When WC-type niobium(III) nitride (+1.2% shear deformation between [112̄0] and [0001]) is calculated with PBEsol+DMFT, the largest paramagnetic-state d-shell local moment at long times is 0.000 μB and the maximum instantaneous local moment of a d shell is 1.568 μB.

When Co₂NiAl in P4/mmm is calculated with PBEsol+DMFT, the largest paramagnetic-state d-shell local moment at long times is 0.837 μB, the maximum instantaneous local moment of a d shell is 1.582 μB and the quasiparticle mass enhancement 1/Z is 2.286.

We ran PBEsol+DMFT on Sc₂Fe₃Ir in R3̄m and found that its largest paramagnetic-state d-shell local moment at long times is 1.096 μB, its maximum instantaneous local moment of a d shell is 2.060 μB and its quasiparticle mass enhancement 1/Z is 2.378.

When CrB-type vanadium monoboride (+2.4% biaxial strain parallel to (100), zero out-of-plane strain) is calculated with PBEsol+DMFT, the largest paramagnetic-state d-shell local moment at long times is 0.071 μB, the maximum instantaneous local moment of a d shell is 1.775 μB and the quasiparticle mass enhancement 1/Z is 1.191.

When HfMnFeP2 in F222 is calculated with PBEsol+DMFT, the largest paramagnetic-state d-shell local moment at long times is 0.181 μB, the maximum instantaneous local moment of a d shell is 1.787 μB and the quasiparticle mass enhancement 1/Z is 1.225.

We ran PBEsol+DMFT on Co₂MnNiB₂ in Fmm2 (+1.5% shear deformation between [001] and [100]) and found that its largest paramagnetic-state d-shell local moment at long times is 2.611 μB and its maximum instantaneous local moment of a d shell is 3.017 μB.

When MgLaNi2Sb2 in P-3m1 is calculated with PBEsol+DMFT, the largest paramagnetic-state d-shell local moment at long times is 0.066 μB, the maximum instantaneous local moment of a d shell is 0.912 μB and the quasiparticle mass enhancement 1/Z is 1.216.

When RePtMo₂S₈ in P6̄m2 is calculated with PBEsol+DMFT, the largest paramagnetic-state d-shell local moment at long times is 0.025 μB, the maximum instantaneous local moment of a d shell is 1.744 μB and the quasiparticle mass enhancement 1/Z is 1.004.

We ran PBEsol+DMFT on LaFeSi₃ in I4mm and found that its largest paramagnetic-state d-shell local moment at long times is 0.192 μB, its maximum instantaneous local moment of a d shell is 1.654 μB and its quasiparticle mass enhancement 1/Z is 1.205.

We ran PBEsol+DMFT on Nb₃C₂ in R3̄c and found that its largest paramagnetic-state d-shell local moment at long times is 0.044 μB, its maximum instantaneous local moment of a d shell is 1.680 μB and its quasiparticle mass enhancement 1/Z is 1.079.

We ran PBEsol+DMFT on Ti2BTe in R-3m (on the lattice of Hf2BTe) and found that its largest paramagnetic-state d-shell local moment at long times is 0.158 μB, its maximum instantaneous local moment of a d shell is 1.586 μB and its quasiparticle mass enhancement 1/Z is 1.185.

We ran PBEsol+DMFT on L12 TiIr₃ in Pm3̄m and found that its largest paramagnetic-state d-shell local moment at long times is 0.000 μB, its maximum instantaneous local moment of a d shell is 1.565 μB and its quasiparticle mass enhancement 1/Z is 1.015.